First-principles data

GGA-PBEsol gives Ni2Pt5Co2Fe(110) [P4/mmm] (7.6 Å film) a mean nearest-neighbour (NN) spacing of 2.545 Å, a film thickness (nucleus to nucleus) of 5.630 Å and a shortest interatomic distance d_min of 2.514 Å.